diffusion Monte Carlo on cohesion (with LDA's fixed nodes) gives Al2CO (R-3m) a cohesive energy by diffusion Monte Carlo of 5.83 eV per atom.